Computed values

An In atom (bonded to 5 O; 2.51 Å from the defect) at an O vacancy holding one H (charge +1; as H on metal; the missing O was bonded to 4 In; nearest metals In at 2.2 Å, In at 2.2 Å, In at 2.5 Å, In at 3.1 Å and Zn at 3.4 Å) in amorphous 10:1:1 indium-gallium-zinc oxide was studied in r2SCAN (remark: such values missed their lab check, which had only other elements; a learned potential made the glass), where its nuclear quadrupole interaction constant C_Q(¹¹⁵In) equals -376 MHz and its electric-field-gradient (EFG) asymmetry η equals 0.20.

Within RPBE//rev-vdW-DF2, MoOF4 on O-precovered Mo(110) (8.0 O/nm²) (A = 1.12 nm²) (remark: the same calculation in rev-vdW-DF2 missed its lab check on clean surfaces; the layer rearranges into a higher form than its reference, and a lower one may exist) is found to have an Ead (negative = bound) of -0.45 eV.